First-principles data

Calculations on a vacant Cd site in orthorhombic HgCd₂Te₂Se (Cmc2₁) with r²SCAN+rVV10 with HSE06 band edges (remark: further charges may be stable) yield a transition level above valence band (+2/0) of 0.10 eV, a transition level below conduction band (+2/0) of 0.91 eV, a transition level above valence band (0/-2) of 0.46 eV and a transition level below conduction band (0/-2) of 0.55 eV.

With DFT-HSE06, we obtain for a vacant Cu site in monoclinic Cu₂Al₂Te₃Se (C2) a transition level above valence band (0/-1) of 0.06 eV and a transition level below conduction band (0/-1) of 1.99 eV.

Calculations on an interstitial H atom in monoclinic double perovskite Sr₂CaMoO₆ with r²SCAN with HSE06 band edges (remark: further charges may be stable) yield a transition level above valence band (+1/0) of 3.09 eV and a transition level below conduction band (+1/0) of 0.70 eV.

With r²SCAN+rVV10 with HSE06 band edges, we obtain for a vacant Se site in hexagonal W₂MoTe₂Se₄ (P6̄m2) (Wyckoff position 2h (1/3, 2/3, 0.25)) a transition level above valence band (0/-1) of 0.86 eV, a transition level below conduction band (0/-1) of 0.28 eV, a transition level above valence band (-1/-2) of 1.00 eV and a transition level below conduction band (-1/-2) of 0.15 eV.

With DFT-HSE06, we obtain for Zr-site Ta in orthorhombic ordered Hf₀.₅Zr₀.₅O₂ (Cmmm) a transition level above valence band (+1/0) of 4.42 eV and a transition level below conduction band (+1/0) of 0.89 eV.

Calculations on P on S's site in 1T-ZrS2 (P-3m1) with DD-RSH-CAM yield a transition level above valence band (+3/-1) of 0.96 eV and a transition level below conduction band (+3/-1) of 0.94 eV.

Calculations on a vacant O site in delafossite silver aluminate (R3̄m) with DD-RSH-CAM (remark: further charges may be stable) yield a transition level above valence band (+2/+1) of 1.56 eV, a transition level below conduction band (+2/+1) of 1.93 eV, a transition level above valence band (+1/0) of 2.21 eV and a transition level below conduction band (+1/0) of 1.28 eV.

Calculations on Br-site O in rhombohedral ZrNBr (zirconium nitride bromide) (R3̄m) with DFT-HSE06 (remark: further charges may be stable) yield a transition level above valence band (+1/-1) of 0.23 eV and a transition level below conduction band (+1/-1) of 2.14 eV.

Calculations on a vacant Zn site in tetragonal Hg₂CdZnS₄ (I4̄2m) with r²SCAN with HSE06 band edges yield a transition level above valence band (+4/+2) of 0.29 eV, a transition level below conduction band (+4/+2) of 1.08 eV, a transition level above valence band (+2/0) of 0.55 eV, a transition level below conduction band (+2/0) of 0.82 eV, a transition level above valence band (0/-2) of 0.79 eV and a transition level below conduction band (0/-2) of 0.57 eV.

With PBE0, we obtain for a defect pair of an interstitial H atom and an interstitial H atom in wurtzite beryllium oxide a transition level above valence band (+2/0) of 4.37 eV and a transition level above valence band (0/-2) of 7.30 eV.

Calculations on In on Cd's site in CdGaAsS (R3m) with DFT-HSE06 yield a transition level above valence band (+1/0) of 1.39 eV and a transition level below conduction band (+1/0) of 0.00 eV.

Calculations on a vacant P site in rhombohedral CdGaPS (R3m) with DFT-HSE06 (remark: further charges may be stable) yield a transition level above valence band (+3/+1) of 0.68 eV, a transition level below conduction band (+3/+1) of 1.45 eV, a transition level above valence band (+1/0) of 1.36 eV, a transition level below conduction band (+1/0) of 0.77 eV, a transition level above valence band (0/-1) of 1.47 eV and a transition level below conduction band (0/-1) of 0.66 eV.

With r²SCAN with HSE06 band edges, we obtain for an interstitial H atom in hexagonal MoN₂ (molybdenum dinitride) (P6₃/mmc) a transition level above valence band (+1/0) of 1.52 eV and a transition level below conduction band (+1/0) of 0.05 eV.

With r²SCAN with HSE06 band edges, we obtain for Mg-site Ni in akimotoite (magnesium metasilicate) a transition level above valence band (-1/-2) of 8.01 eV and a transition level below conduction band (-1/-2) of 0.13 eV.

With DFT-HSE06, we obtain for a vacant Mg site in orthorhombic Mg₃MoN₄ (Pmn2₁) (Wyckoff position 2a (0, 0.16, 0)) (remark: further charges may be stable) a transition level above valence band (-1/-2) of 1.33 eV and a transition level below conduction band (-1/-2) of 2.93 eV.

Calculations on an interstitial H atom in orthorhombic CuGaSeS (I2₁2₁2₁) with r²SCAN with HSE06 band edges yield a transition level above valence band (+1/-1) of 1.09 eV and a transition level below conduction band (+1/-1) of 0.65 eV.

Calculations on Ag vacancy in BaAg2MgV2O8 (P-3) with r²SCAN with HSE06 band edges (remark: further charges may be stable) yield a transition level above valence band (0/-1) of 0.93 eV and a transition level below conduction band (0/-1) of 3.49 eV.

Calculations on a defect pair of B-site C and B-site Mg in hexagonal boron nitride with DFT-HSE06 (remark: C_B–Mg_B(-2) has rearranged away from the named sites) yield a transition level above valence band (0/-2) of 4.93 eV and a transition level below conduction band (0/-2) of 0.62 eV.

Calculations on Al-site Si in hexagonal ScAl₃C₃ (P6₃/mmc) (Wyckoff 2c, x = 1/3, y = 2/3, z = 0.25) with DD-RSH-CAM (remark: further charges may be stable) yield a transition level above valence band (+1/0) of 0.77 eV and a transition level below conduction band (+1/0) of 0.00 eV.

With DD-RSH-CAM, we obtain for an interstitial Cu atom in diamond (carbon) a transition level above valence band (+1/0) of 3.55 eV, a transition level below conduction band (+1/0) of 2.03 eV, a transition level above valence band (0/-1) of 4.89 eV and a transition level below conduction band (0/-1) of 0.69 eV.

With DD-RSH-CAM, we obtain for a native Y interstitial in monoclinic Ba₂Y₂O₅ (C2/m) a transition level above valence band (+3/+2) of 5.10 eV and a transition level below conduction band (+3/+2) of 0.62 eV.

With r²SCAN with HSE06 band edges, we obtain for Si on Cu's site in Cu2HgSiSe4 (Pmn21) (remark: further charges may be stable) a transition level above valence band (+3/+1) of 0.27 eV and a transition level below conduction band (+3/+1) of 0.77 eV.

With DD-RSH-CAM, we obtain for an interstitial Ru atom in tetragonal PTO (remark: further charges may be stable) a transition level above valence band (+1/0) of 2.22 eV and a transition level below conduction band (+1/0) of 1.63 eV.

With DFT-HSE06, we obtain for a defect pair of Ga-site Be and Ga-site Be in beta-gallium(III) oxide (C2/m) (remark: the host may rearrange around Be_Ga–Be_Ga(+2); the host may rearrange around Be_Ga–Be_Ga(+1)) a transition level above valence band (+2/+1) of 0.47 eV and a transition level below conduction band (+2/+1) of 3.71 eV.

With DD-RSH-CAM, we obtain for antisite Te on the Zn sublattice in rhombohedral ordered Cd₀.₅Zn₀.₅Te (R3m) (remark: further charges may be stable) a transition level above valence band (+2/+1) of 0.13 eV, a transition level below conduction band (+2/+1) of 1.98 eV, a transition level above valence band (+1/0) of 0.50 eV, a transition level below conduction band (+1/0) of 1.62 eV, a transition level above valence band (0/-2) of 1.43 eV and a transition level below conduction band (0/-2) of 0.69 eV.

Calculations on a vacant O site in trigonal SrCa₂O₃ (P3̄m1) (1b position, fractional coordinates 0, 0, 0.5) with r²SCAN with HSE06 band edges (remark: further charges may be stable) yield a transition level above valence band (+2/+1) of 2.27 eV, a transition level below conduction band (+2/+1) of 2.73 eV, a transition level above valence band (+1/0) of 3.93 eV and a transition level below conduction band (+1/0) of 1.08 eV.

With DFT-HSE06, we obtain for F on Se's site in CaYCuTeSe2 (Cmcm) a transition level above valence band (+1/0) of 1.42 eV and a transition level below conduction band (+1/0) of 0.04 eV.

Calculations on Rb-site Ba in hexagonal Rb₂Zn₂AsP (P6̄m2) with r²SCAN+rVV10 with HSE06 band edges yield a transition level above valence band (+1/0) of 1.16 eV and a transition level below conduction band (+1/0) of 0.02 eV.

With r²SCAN with HSE06 band edges, we obtain for Al on Zr's site in CaZr2TeO8 (Cmmm) a transition level above valence band (+1/0) of 1.42 eV, a transition level below conduction band (+1/0) of 2.52 eV, a transition level above valence band (0/-1) of 1.49 eV and a transition level below conduction band (0/-1) of 2.45 eV.

Calculations on Ba-site K in orthorhombic BaCaZnP₂ (Cmc2₁) with r²SCAN+rVV10 with HSE06 band edges yield a transition level above valence band (0/-1) of 0.03 eV and a transition level below conduction band (0/-1) of 1.17 eV.

Calculations on an interstitial H atom in trigonal Mg₂Ga₂SeS₄ (P3̄m1) with r²SCAN+rVV10 with HSE06 band edges yield a transition level above valence band (+1/-1) of 0.92 eV and a transition level below conduction band (+1/-1) of 0.42 eV.

With DFT-HSE06, we obtain for a native As interstitial in cubic ordered In₀.₈₇₅Al₀.₁₂₅As (F4̄3m) a transition level above valence band (+3/+2) of 0.12 eV, a transition level below conduction band (+3/+2) of 0.57 eV, a transition level above valence band (+2/+1) of 0.15 eV, a transition level below conduction band (+2/+1) of 0.54 eV, a transition level above valence band (+1/0) of 0.33 eV and a transition level below conduction band (+1/0) of 0.37 eV.